AlBAs2 in #160, neutral antisite arsenic on the aluminum sublattice (site 2 of 2), 72-atom supercell, referenced to the pure elements
functional: PBEsol
formation energy: 1.81 eV

KAsF6 in R-3m, (11-20) surface, 3.7 Å film
functional: HSE06
theoretical E_g: 8.58 eV